Calculated properties

With r²SCAN, we obtain for an O atom (bonded to 1 In, 1 Ga and 2 Zn; 3.28 Å from the defect) at interstitial H (charge +1; as a hydroxyl; nearest metals Zn at 2.5 Å, Ga at 2.5 Å, In at 2.6 Å, In at 3.4 Å and In at 3.4 Å) in InGaZnO4 in the amorphous state (remark: such values missed their lab check; a learned potential made the glass) a ¹⁷O C_Q of 3.53 MHz and an electric-field-gradient (EFG) asymmetry η of 0.28.